When Sc₃Ru₂RhAl₃ in P-62m, hexagonal is calculated with r2SCAN, the spectral extent of optical hyperbolicity is 0.00 eV and the interband ε2 averaged over 800–2500 nm is 52.
We ran r2SCAN on La2NiCuZn4 in Amm2 and found that its V/N is 18.7 Å³ per atom.
When Sc₅Zn₄Al in P4/mmm, tetragonal is calculated with r2SCAN, the average Bader charge of Sc is 1.42 e, the average Bader charge of Zn is -1.43 e and the average Bader charge of Al is -1.37 e.
When CaCu₂Ga₅ in Immm, orthorhombic is calculated with r2SCAN, the average Bader charge of Ca is 1.41 e, the average Bader charge of Cu is -0.52 e and the average Bader charge of Ga is -0.07 e.
We ran r2SCAN with spin–orbit coupling on ordered Na₀.₃₇₅Li₀.₆₂₅Cl in R-3m, rhombohedral and found that its r2SCAN gap with SOC is 6.56 eV.
When Tl6SI4 in P4/mnc is calculated with r2SCAN+rVV10, the occupation n_6s per Tl atom is 1.9, the Tl 6s-band center vs. VBM (occupied states) is -4.40 eV, the occupation n_6p per Tl atom is 1.0, the occupation n_3p per S atom is 4.6, the S 3p-band center vs. VBM (occupied states) is -1.60 eV and the occupation n_5p per I atom is 5.2.
We ran r2SCAN shifted to the HSE06 gap on K₄Ta₂O₇ in C2/m, monoclinic and found that its photon energy at which the direct absorption coefficient reaches 1 μm⁻¹ is 5.99 eV, its calculated E_onset − Eg is 0.66 eV, its photon energy at which the direct absorption coefficient reaches 10 μm⁻¹ is 6.59 eV, its linear absorption coefficient (direct transitions, 589 nm) is 0.00 per μm and its η_max of an ideal 0.5 μm thick solar cell (direct transitions only) is 0.0 %.
We ran r2SCAN+rVV10 on C₁₆H₁₂O₂S in P-1, triclinic and found that its ΔE_hull is 203 meV atom⁻¹, its cohesive energy of the solid is 5.25 eV/atom and its density is 1.49 g/cc.